{"formula": "rhombohedral LiCa3AsO6", "sg": "R-3c", "case": "element: Ca", "xc": "r2SCAN, harmonic", "1D u_rms(Ca) at 298 K (r2SCAN) [angstrom]": 0.074}